Simulation summary

1. *SiHCl → *SiCl + *H on t-WSi2(112) (tetragonal phase, Si-terminated): optB88-vdW//rev-vdW-DF2 (remark: not checked against measurements) reaction energy at infinite separation of the adsorbed species -0.15 eV
2. Si(001)-(2×1):Cl, reaction SiH4(g) + Cl* → H* + SiH3Cl(g) (exchange with a surface group; the two bonds swap partners) at a surface Si atom, 2.36 nm² surface cell: transition-state theory on HSE06-D3(BJ)//r2SCAN+rVV10 (remark: not checked against measurements) lg(r/s⁻¹) per free surface site, gas → TS, 1 Torr, 400 °C -7.7, lg(r/s⁻¹) per free surface site, gas → TS, 1 Torr, 600 °C -5.2, lg(r/s⁻¹) per free surface site, gas → TS, 1 Torr, 800 °C -3.6, lg(r/s⁻¹) per free surface site, gas → TS, 1 Torr, 1000 °C -2.5
3. methylated a-SiO2 slab modeling SiOCH, bearing 2.8 Si-CH3 groups and 1.4 OH groups per nm², reaction O-H* + TaCl5 → O-TaCl4* + HCl at a full inhibitor layer of (dimethylamino)trimethylsilane (bound by SiMe3(NMe2) + H* → SiC3H9* + C2H7N; 0.7 per nm²), 1.45 nm² periodic slab, gas held at 10 Pa: transition-state theory on optB88-vdW//r2SCAN+rVV10 (remark: not checked against measurements; one patch of a glass that a learned potential made; the slab may have a lower form; with estimated vibrations) log k (base 10, k in s⁻¹) for the surface reaction from the adsorbed state at 400 °C -2.1
4. short-circuited Mo(110)/Hf0.5Zr0.5O2(001)/Mo(110) capacitor with a polar Pca2_1 film, thickness: 8 cation planes, alloy: ordered, electrodes: bcc Mo strained to the film, model: abrupt, single-domain, P reference: cubic fluorite, top interface: 100% Al on the outermost cation sites and 1/2 O removed per site, P direction: bottom to top: r2SCAN+rVV10 (remark: not checked against measurements) mid-film out-of-plane polarization as a fraction of the bulk value 90 %
5. amorphous SiO2 on β-Ga2O3(010), O atom (bonded to 1 Si at 1.59 Å and 1 Ga at 1.82 Å with an angle of 157°; 1.0 Å into the β-Ga2O3 from the interface) in a stack: HSE06 (remark: one small model of the interface) IAO partial charge on O in the ground state -0.89 e
6. amorphous InGaZnO4 (cooled at 270 K/ps), In atom (neighbours O at 2.07, 2.13, 2.21, 2.29, 2.39 and 2.51 Å; nearest metal Ga at 3.08 Å; 4.06 Å from the defect) at an O vacancy (charge +1; the missing O was bonded to 2 In and 1 Ga; nearest metals Ga at 1.3 Å, In at 2.3 Å, In at 3.0 Å, Zn at 3.1 Å and Zn at 3.6 Å): HSE06 on r2SCAN geometries (remark: a learned potential made the glass; it may ionize in a larger cell; this form is never the stable one in HSE06) integrated s spin density within the atom's PAW sphere 0.008 electrons, p component of the local spin magnetization in the PAW sphere 0.002 electrons, d-orbital spin population in the atom's PAW sphere 0.000 electrons
7. Ru(0001) with a (2×2) overlayer of 0.25 ML O in hcp hollow sites, reaction BuSH → SBu* + H* (by S-H scission, on the surface's metal atoms; BuSH = butanethiol), 1.01 nm² supercell: r2SCAN+rVV10 Bader partial charge on the reacting S atom in the transition-state structure -0.19 e, Bader partial charge on the reacting H atom in the transition-state structure -0.02 e
8. the product complex of the gas-phase ligand exchange Ta((CH3)3CN)(N(CH3)2)3 + AlH3 → TaH((CH3)3CN)(N(CH3)2)2 + AlH2(N(CH3)2), singlet: ωB97X-D3(BJ) Al–N distance (bond formed in the reaction) 1.95 Å, Mayer bond index of the Al-N bond that the reaction creates 0.62
9. aqueous cleavage of the Si-N bond of Si(NH2)3-N(SiH3)2 (a cluster model of silicon nitride) by acetic acid, plus 3 explicit H2O, etchant conc. 1 M, proceeding associatively: B3LYP-D4/C-PCM (remark: this method missed its lab check; probably overstates the barrier, as another protonated group would leave first; ωB97M-V's Si-N barriers are far below those from measured etch rates) free-energy increase ΔG at 25 °C between the two states identified by ωB97M-V as setting the barrier 114.0 kJ mol⁻¹
10. gas-phase reaction Mo(OiPr)4 → Mo(OiPr)3 + OiPr: ωB97M(2)//PBE0-D3(BJ) (remark: not checked against measurements; a ground state's spin is unsure) bond dissociation enthalpy (BDE) at 298 K 337.4 kJ mol⁻¹
11. Au2Y (No. 139), (001) single crystal, in-plane transport perpendicular to [100], fully diffuse surface scattering (p = 0): r2SCAN + a Boltzmann size-effect model (remark: not checked against measurements; its bulk resistivity comes from a calculation that missed its lab check) film resistivity ρ at t = 5 nm, T = 295 K 23.9 μΩ·cm, film resistivity ρ at t = 10 nm, T = 295 K 18.5 μΩ·cm, film resistivity ρ at t = 20 nm, T = 295 K 15.4 μΩ·cm
12. bilayer of α-In2Se3 (fourfold side down) on α-In2Se3 (fourfold side up) in AcBbA CbBaC stacking, registry given bottom first, anions in caps: HSE06 on r2SCAN+rVV10 geometries (remark: not checked against measurements) calculated electronic band gap 1.3 eV